1. Be2MgB2O6 [Pnnm]: GGA-PBEsol (remark: doubtful: the cell and its end members may not have kept one structure) E_mix (ref. Mg3B2O6 and Be3B2O6, both Pnnm) 95.77 meV atom⁻¹